formula  space group  method  result
C16H16N2O3  P-1  r²SCAN+rVV10 shifted to the HSE06 gap  long-wavelength refractive index 1.86; electronic contribution to the dielectric constant 3.45; refractive index at 589 nm 1.95; Δn (long-wavelength limit) 0.459; Δn(589 nm) 0.595; Abbe number 11
MgYRbTe3  Cmcm  r²SCAN+rVV10 shifted to the HSE06 gap  long-wavelength refractive index 2.42; electronic contribution to the dielectric constant 5.87; refractive index at 589 nm 2.66; Δn (long-wavelength limit) 0.125; Δn(589 nm) 0.234; threshold energy for direct absorption of 1 per micrometer 2.55 eV
scheelite-type sodium perrhenate  -  r²SCAN shifted to the HSE06 gap  long-wavelength refractive index 1.94; electronic contribution to the dielectric constant 3.77; refractive index at 589 nm 1.99; Δn (long-wavelength limit) 0.008; Δn(589 nm) 0.007; Abbe number 28
barium zirconium sulfide (BaZrS3)  P63/mmc  r²SCAN+rVV10 shifted to the HSE06 gap  long-wavelength refractive index 2.96; electronic contribution to the dielectric constant 8.76; refractive index at 589 nm 2.24; Δn (long-wavelength limit) 0.057; Δn(589 nm) 0.706; threshold energy for direct absorption of 1 per micrometer 0.68 eV
LaCeO2S  P3m1  r²SCAN shifted to the HSE06 gap  long-wavelength refractive index 2.12; electronic contribution to the dielectric constant 4.49; refractive index at 589 nm 2.21; Δn (long-wavelength limit) 0.005; Δn(589 nm) 0.015; Abbe number 9.7
TcC3O3Cl  I-43m  r²SCAN+rVV10 shifted to the HSE06 gap  long-wavelength refractive index 1.97; electronic contribution to the dielectric constant 3.87; refractive index at 589 nm 2.03; Abbe number 22; threshold energy for direct absorption of 1 per micrometer 4.24 eV; computed blueshift of the absorption onset from the bandgap 0.00 eV
GeAt2  P-3m1  r²SCAN+rVV10 shifted to the HSE06 gap  long-wavelength refractive index 3.15; electronic contribution to the dielectric constant 9.92; refractive index at 589 nm 3.88; Δn (long-wavelength limit) 0.139; Δn(589 nm) 0.342; threshold energy for direct absorption of 1 per micrometer 2.05 eV
AlCuCsF6  Pnma  r²SCAN shifted to the HSE06 gap  long-wavelength refractive index 1.45; electronic contribution to the dielectric constant 2.11; refractive index at 589 nm 1.46; Δn (long-wavelength limit) 0.038; Δn(589 nm) 0.042; Abbe number 89
Mn5HgBr12  C2/m  r²SCAN+U+rVV10 shifted to the HSE06 gap  long-wavelength refractive index 1.99; electronic contribution to the dielectric constant 3.98; refractive index at 589 nm 2.05; Δn (long-wavelength limit) 0.049; Δn(589 nm) 0.055; Abbe number 23
SbP3O9  C2221  r²SCAN shifted to the HSE06 gap  long-wavelength refractive index 1.72; electronic contribution to the dielectric constant 2.97; refractive index at 589 nm 1.75; Δn (long-wavelength limit) 0.033; Δn(589 nm) 0.035; Abbe number 43
ZnAg2GeS4  Pmn21  r²SCAN shifted to the HSE06 gap  long-wavelength refractive index 2.45; electronic contribution to the dielectric constant 6.01; refractive index at 589 nm 2.66; Δn (long-wavelength limit) 0.092; Δn(589 nm) 0.107; threshold energy for direct absorption of 1 per micrometer 2.07 eV
gold(I) chloride (AuCl)  I41/amd  r²SCAN+rVV10 shifted to the HSE06 gap  long-wavelength refractive index 2.35; electronic contribution to the dielectric constant 5.53; refractive index at 589 nm 2.56; Δn (long-wavelength limit) 0.090; Δn(589 nm) 0.245; threshold energy for direct absorption of 1 per micrometer 2.21 eV
In2ScLi3O6  C2/m  r²SCAN shifted to the HSE06 gap  long-wavelength refractive index 1.90; electronic contribution to the dielectric constant 3.63; refractive index at 589 nm 1.94; Δn (long-wavelength limit) 0.068; Δn(589 nm) 0.072; Abbe number 37
BeLi2Br4  I-42m  r²SCAN+rVV10 shifted to the HSE06 gap  long-wavelength refractive index 1.72; electronic contribution to the dielectric constant 2.97; refractive index at 589 nm 1.75; Δn (long-wavelength limit) 0.004; Δn(589 nm) 0.003; Abbe number 41
PuPS4  P-1  r²SCAN+rVV10 shifted to the HSE06 gap  long-wavelength refractive index 2.25; electronic contribution to the dielectric constant 5.05; refractive index at 589 nm 2.34; Δn (long-wavelength limit) 0.169; Δn(589 nm) 0.210; threshold energy for direct absorption of 1 per micrometer 2.73 eV
CaBr2·6H2O  P321  r²SCAN+rVV10 shifted to the HSE06 gap  long-wavelength refractive index 1.61; electronic contribution to the dielectric constant 2.60; refractive index at 589 nm 1.63; Δn (long-wavelength limit) 0.055; Δn(589 nm) 0.056; Abbe number 47
CsUNbO6  P21/c  r²SCAN shifted to the HSE06 gap + SOC  long-wavelength refractive index 1.83; electronic contribution to the dielectric constant 3.36; refractive index at 589 nm 1.87; Δn (long-wavelength limit) 0.082; Δn(589 nm) 0.070; Abbe number 29
AlKP4O12  C2/m  r²SCAN shifted to the HSE06 gap  long-wavelength refractive index 1.51; electronic contribution to the dielectric constant 2.29; refractive index at 589 nm 1.52; Δn (long-wavelength limit) 0.013; Δn(589 nm) 0.013; Abbe number 87
NdK3P2S8  P21/c  r²SCAN+rVV10 shifted to the HSE06 gap  long-wavelength refractive index 2.09; electronic contribution to the dielectric constant 4.37; refractive index at 589 nm 2.17; Δn (long-wavelength limit) 0.021; Δn(589 nm) 0.031; Abbe number 20
shannonite (dilead oxycarbonate)  -  r²SCAN shifted to the HSE06 gap + SOC  long-wavelength refractive index 2.06; electronic contribution to the dielectric constant 4.25; refractive index at 589 nm 2.13; Δn (long-wavelength limit) 0.135; Δn(589 nm) 0.155; Abbe number 21
K3AmF7  Cm  r²SCAN shifted to the HSE06 gap  long-wavelength refractive index 1.44; electronic contribution to the dielectric constant 2.07; refractive index at 589 nm 1.45; Δn (long-wavelength limit) 0.029; Δn(589 nm) 0.031; Abbe number 58
Al2HgTe3Se  P1  r²SCAN+rVV10 shifted to the HSE06 gap  long-wavelength refractive index 2.78; electronic contribution to the dielectric constant 7.74; refractive index at 589 nm 3.24; Δn (long-wavelength limit) 0.105; Δn(589 nm) 0.293; threshold energy for direct absorption of 1 per micrometer 2.07 eV
titanium(IV) sulfite (Ti(SO3)2)  P21/c  r²SCAN+U shifted to the HSE06 gap  long-wavelength refractive index 2.01; electronic contribution to the dielectric constant 4.05; refractive index at 589 nm 2.11; Δn (long-wavelength limit) 0.209; Δn(589 nm) 0.252; Abbe number 12
thorium titanate (ThTi2O6)  C2/c  r²SCAN shifted to the HSE06 gap  long-wavelength refractive index 2.19; electronic contribution to the dielectric constant 4.78; refractive index at 589 nm 2.25; Δn (long-wavelength limit) 0.127; Δn(589 nm) 0.140; Abbe number 28